{"compound": "V2Fe", "space_group": "Cmcm", "method": "DFT-r2SCAN", "θ_D^el [K]": 537.3}
{"compound": "HfTaV2Ge2", "space_group": "P4mm", "method": "DFT-PBEsol", "electron-phonon resistivity at 300 K [μΩ cm]": 25.1}
{"compound": "ZnSb2Te", "space_group": "R3m", "method": "HSE06+D3(BJ)", "theoretical bandgap energy [eV]": 0.33}
{"compound": "Al3In2N2Sb3", "space_group": "R3m, No. 160", "method": "PET-OMat-S (machine-learned potential)", "softest optical mode frequency at q = 0 (negative if unstable) [cm⁻¹]": 22.63}